First-principles data

Sn3Zr5N (P63/mcm); PBEsol, at 300 K with vibrations; volume at 300 K with vibrations by PBEsol 19.50 Å³ per atom
AlHo2Ge2 (P4/mbm); PBEsol, at 300 K with vibrations; volume at 300 K with vibrations by PBEsol 20.39 Å³ per atom